Computed values

Task: estimate the DFT-r2SCAN result for Zr2B (space group R-3m).
Answer: net magnetic moment 0.00 μB per atom

Q: What does DFT-r2SCAN give for ThSc2 (space group R-3m)?
A: The net magnetic moment is 0.00 μB per atom.

Q: What does DFT-r2SCAN give for Sr3PbI8 (space group P63mc)?
A: The net magnetic moment is 0.00 μB per atom.

Task: estimate the DFT-r2SCAN result for DyBeGe (space group P-6m2) (remark: 4f moments left out).
Answer: net magnetic moment 0.00 μB per atom

Q: What does DFT-r2SCAN give for Sr2ScGaO5 (space group Ima2)?
A: The net magnetic moment is 0.00 μB per atom.

Task: estimate the DFT-r2SCAN result for Cs3ErTe3 (space group C2/m) (remark: 4f moments left out).
Answer: net magnetic moment 0.00 μB per atom

Q: What does PBE0 give for Sm2As4O9 (space group P-1) (remark: 4f moments left out)?
A: The net magnetic moment is 0.00 μB per atom.

Task: estimate the DFT-r2SCAN result for HfV47N24 (space group Cm).
Answer: net magnetic moment 0.00 μB per atom

Q: What does DFT-r2SCAN give for MoCr4 (space group I4/m)?
A: The net magnetic moment is 0.00 μB per atom.

Q: What does DFT-r2SCAN give for SrHfAs2 (space group R-3m)?
A: The net magnetic moment is 0.00 μB per atom.

Task: estimate the DFT-r2SCAN result for Ba4Zr3TiO12 (space group Im-3m).
Answer: net magnetic moment 0.00 μB per atom

Q: What does PBE0 give for K8Li8Pb7TiF48 (space group P312)?
A: The net magnetic moment is 0.00 μB per atom.

Task: estimate the DFT-r2SCAN result for MgIn2Se2S2 (space group R-3m).
Answer: net magnetic moment 0.00 μB per atom

Q: What does DFT-r2SCAN give for Nd2TcN3 (space group Immm) (remark: 4f moments left out)?
A: The net magnetic moment is 0.00 μB per atom.

Q: What does vdW-DF3-opt2 give for TaNbS4 (space group Pm)?
A: The net magnetic moment is 0.00 μB per atom.

Q: What does DFT-r2SCAN give for Ba2Au7Ga12 (space group P-3)?
A: The net magnetic moment is 0.00 μB per atom.

Task: estimate the HSE06+D3 result for CdAl4As4Se (space group I-4).
Answer: net magnetic moment 0.00 μB per atom

Task: estimate the r2SCAN+U result for orthorhombic CrVO4 (space group Cmcm).
Answer: net magnetic moment 0.00 μB per atom

Q: What does r2SCAN+rVV10 give for Li3BaMg (space group Cmcm)?
A: The net magnetic moment is 0.00 μB per atom.

Task: estimate the DFT-r2SCAN result for cubic SrNbO3.
Answer: net magnetic moment 0.00 μB per atom

Q: What does r2SCAN+U give for orthorhombic NdCrO3 (remark: 4f moments left out)?
A: The net magnetic moment is 0.00 μB per atom.

Task: estimate the DFT-r2SCAN result for Ruddlesden-Popper Ba2ZrO4.
Answer: net magnetic moment 0.00 μB per atom

Task: estimate the DFT-r2SCAN result for Bi3CuNb12O36 (space group P1) (remark: the magnetic order is undecided).
Answer: net magnetic moment 0.04 μB per atom

Q: What does DFT-r2SCAN give for LiRh (space group Pm-3m) (remark: the magnetic order is undecided)?
A: The net magnetic moment is 0.18 μB per atom.

Q: What does DFT-r2SCAN give for VRu4Si3 (space group P4/mmm)?
A: The net magnetic moment is 0.00 μB per atom.

Q: What does DFT-r2SCAN give for Li2MgSiO4 (space group Pc)?
A: The net magnetic moment is 0.00 μB per atom.

Q: What does DFT-r2SCAN give for BaZr2F10 (space group C2/c)?
A: The net magnetic moment is 0.00 μB per atom.

Q: What does DFT-r2SCAN give for perovskite CaRhO3 (space group Pnma)?
A: The net magnetic moment is 0.20 μB per atom.

Q: What does DFT-r2SCAN give for SrCuTe2 (space group P4/nmm)?
A: The net magnetic moment is 0.00 μB per atom.

Task: estimate the r2SCAN+rVV10 result for LaAsO3 (space group P21/c).
Answer: net magnetic moment 0.00 μB per atom

Q: What does r2SCAN+rVV10 give for Rb3AuSn4 (space group Pmmn)?
A: The net magnetic moment is 0.00 μB per atom.

Task: estimate the DFT-HSE06 result for Bi3SbS6 (space group P21/m).
Answer: net magnetic moment 0.00 μB per atom